LiInGaAsTe2 (Imm2, orthorhombic) was studied in DD-r2SCANH with spin-orbit coupling, where its computed band gap equals 1.33 eV.
chalcopyrite AgInTe2 was studied in DFT-HSE06, where its computed band gap equals 0.95 eV. Experiment gives it a band gap of 0.96 eV (chalcopyrite).
Nb2MoO8 (P21/c) was studied in DD-r2SCANH with spin-orbit coupling, where its computed band gap equals 1.58 eV.
TmMgS2 (Fd-3m, cubic) was studied in DFT-r2SCAN (remark: 4f levels left out), where its computed band gap equals 0.00 eV.
W15Te6Se10S14 (Cm) was studied in HSE06+D3, where its computed band gap equals 0.95 eV.
Within DFT-HSE06, ordered Ga0.2Al0.8As (R3m, rhombohedral) is found to have a computed band gap of 2.02 eV.
K2Mg3Te4 (Pm, monoclinic) was studied in r2SCAN+rVV10, where its computed band gap equals 3.00 eV.
Li3Lu6Ag3Mg20S32 (R32, rhombohedral) was studied in DFT-HSE06, where its computed band gap equals 3.25 eV.
Pb4Hf3TiO12 (R3, rhombohedral) was studied in DFT-HSE06, where its computed band gap equals 3.97 eV.
Within DFT-HSE06, La2Bi2Th5O10 (I4/mmm, tetragonal) is found to have a computed band gap of 1.04 eV.
Within DFT-HSE06, TaCu3Po4 (Pc, monoclinic) is found to have a computed band gap of 0.00 eV.
Within r2SCANh, KNbO3 (R-3, rhombohedral) is found to have a computed band gap of 5.31 eV.
SnGeO3 (R-3, rhombohedral) was studied in HSE06+D3, where its computed band gap equals 2.60 eV.
Ca4LaBiTa2O12 (P21, monoclinic) was studied in DFT-HSE06, where its computed band gap equals 5.06 eV.
Within DFT-HSE06, Bi4SiTe7 (P-3m1) (remark: without spin-orbit coupling) is found to have a computed band gap of 0.92 eV.
K3V5O14 (P-1, triclinic) was studied in DFT-HSE06, where its computed band gap equals 3.67 eV.
Ca2Hf5O12 (P1, triclinic) (NSP calculation) was studied in DFT-HSE06, where its computed band gap equals 6.27 eV.
SiTeS (P21/c, monoclinic) was studied in DFT-HSE06, where its computed band gap equals 2.67 eV.
Within r2SCAN+rVV10, Tl2TaNb2S6 (R32, rhombohedral) is found to have a computed band gap of 0.00 eV.
Na2BiSbS4 (P-1, triclinic) was studied in DFT-r2SCAN, where its computed band gap equals 1.56 eV.
Within DFT-HSE06, CoPTe (P213, cubic) is found to have a computed band gap of 1.17 eV.
B2AsP (I-42d, tetragonal) was studied in DFT-HSE06, where its computed band gap equals 1.85 eV.
K2TaSbO6 (R3, rhombohedral) was studied in DD-RSH-CAM with spin-orbit coupling, where its computed band gap equals 6.46 eV.
CrMoSe4 (Pm, monoclinic) was studied in r2SCAN+rVV10, where its computed band gap equals 0.66 eV.